DFT results

| crystal | space group | system | theory | result | lab value |
|---|---|---|---|---|---|
| Sn3Pb3C4Ge2 | P3m1 | under 1 GPa | HSE06 | calculated band gap 0.00 eV | - |
| AlTaO4 | Cmcm | - | r2SCAN | crystal density 6.377 g/cc; mean nearest-neighbour (NN) spacing 1.852 Å; a 5.651 Å; b lattice parameter 8.537 Å; c-axis length 5.871 Å; average Ta-site bond length (4 nearest neighbors) 1.863 Å | AlTaO4 (alumotantite, Pbcn): density 7.47 g/cm³ |